Simulation summary

W diffusion along the Σ11 (332)[1-10] symmetric tilt grain boundary in bcc Mo
functional: DFT-PBEsol
remark: the same calculation in r2SCAN missed its lab check
segregation energy from the Mo lattice interior, most stable bulk site as reference (negative = stable segregation): 0.01 eV